AlGeTe (R-3m)
functional: evGW0 from r²SCAN
minimum vertical QP gap in eigenvalue-only self-consistent GW with fixed W (evGW0): 1.49 eV

Tc6Co5Ga (Pmma)
functional: DFT-r2SCAN
calculated density: 10.45 g/cc
energy above the lowest-energy combination of other phases: 95 meV/atom
E_coh per atom: 5.30 eV/atom
total DOS at the Fermi energy: 0.75 per eV per atom

NaGa3Ge (I4mm)
functional: r²SCAN+rVV10
formation energy from the elements: -0.14 eV/atom

Zr2AgCd (P4/mmm, #123)
functional: DFT-r2SCAN
modulus of rigidity (G): 40 GPa
Young's modulus of elasticity: 106 GPa

BaAs3 (C2/m, #12)
functional: r²SCAN+rVV10
E_form of the lowest-energy stoichiometric antisite pair: 2.37 eV

CdZn3Te4 (P-43m, #215)
functional: DD-RSH-CAM
calculated DD-RSH-CAM band gap: 2.50 eV

TlSe-type TlInTe2
functional: DFT-HSE06
calculated Eg^dir: 1.20 eV
calculated band gap including spin-orbit coupling: 0.98 eV
measured: band gap = 0.86 eV (indirect)

Ta2AuAl3 (P63/mmc), (11-22) surface
functional: DFT-r2SCAN
work function: 4.37 eV

O3-NaScO2
functional: DFT-r2SCAN
particle elongation (Gibbs–Wulff construction): 1
flatness of the minimum-surface-energy crystal shape: 1.02
proportion of the equilibrium particle surface occupied by the dominant facet type: 91 %
area-averaged γ of the equilibrium crystal shape (ECS): 0.89 J m⁻²
E_form (5 nm NP): -3.020 eV/atom
degree of sphericity of the equilibrium crystal habit: 0.826

Ti3Cu2O (P4132, #213)
functional: DFT-PBEsol
V/N: 12.2 Å³/atom

YGa3 (P63/mmc, #194)
functional: DFT-r2SCAN
total magnetic moment per atom: 0.00 μB/atom

SrTe3O8 (P42/m)
functional: HSE06+D3
calculated energy band gap: 3.93 eV